Calculated properties

Task: estimate the DFT (PBEsol) result for β-SnTe.
Answer: proportion of the expansion from γ > 0 modes offset by γ < 0 modes at 300 K in PBEsol 1 %